pristine ruthenium (0001) substrate, C atom (bonded to N and 3 C; C-N 1.47 Å, C-C 1.53 Å) of intact adsorbed Mo(NtBu)2(NMe2)2, areal coverage of 0.63 per square nanometer
functional: RPBE ΔSCF on r2SCAN+rVV10 geometries
remark: its lab check passed, but had no case like this; partly dissociated, with a bond stretched by over 18%
C 1s BE (vs. E_F, one-point calibration to experiment): 285.99 eV

[B(C4H4O6)(OH)](aq) + H2O ⇌ [B(C4H4O6)(OH)2]⁻(aq) + H⁺(aq), ligand, in any protonation state: L-tartrate
functional: ωB97M-V/SMD//B3LYP-D4 with 12 explicit outer waters plus a DLPNO-CCSD(T) correction found without them
remark: the same calculation in ωB97M-V/SMD missed its lab check; the method's mean absolute error on like measurements is 1.9 log units
−log₁₀ K_a (T = 25 °C): -0.9

second transition state in the aqueous cleavage of the Si-O bond of Si-OH at a bridgehead of the cage Si(OSiH2O)3SiH (a cluster model of SiO2) by H3PO4, 3 further explicit waters, etchant at 1 mol/L, associative path; at this point: H transfer
functional: ωB97M-V/SMD//B3LYP-D4
Si-O WBO (bond to leaving group): 0.65
intrinsic atomic orbital partial charge on the central silicon atom: 1.87 e
leaving O atom charge (IAO): -0.77 e

tungsten nitride (WN) in Pm-3m, bound C–vacancy pair, with the vacancy on the N site,, C at a site neighboring 4 W
functional: DFT (r2SCAN)
smallest ħω of the three localized C modes in a rigid host lattice: 51 meV
second-lowest of the three local vibrational mode energies of C (host atoms fixed): 100 meV
vibrational quantum hν of C in a rigid host (stiffest of three modes): 100 meV